DFT results

VHfCN in #160, -0.75% [11̄00] uniaxial strain
functional: PBEsol
mean atomic volume: 10.2 Å3/atom

Ti₆ZnSn in #123, -1.5% biaxial strain parallel to (001)
functional: PBEsol
mean atomic volume: 16.2 Å3/atom